* O at an interstitial site in low-density amorphous InGaZnO4, ρ = 5.24 g cm⁻³, site forming a peroxide in charge state 0, one O bonded to Zn (2.11 Å) and In (2.21 Å), the other to Ga (1.90 Å) and In (2.25 Å): HSE06 (remark: a learned potential made the glass; not checked against measurements, and a related check on crystals missed; a single hole may be bound too weakly; one site in one model) (-/0) level's depth below the conduction band minimum 0.77 eV, (2-/-) level's depth below the conduction band minimum 1.17 eV, (-/0) level relative to the valence band maximum 1.59 eV, (2-/-) level relative to the valence band maximum 1.19 eV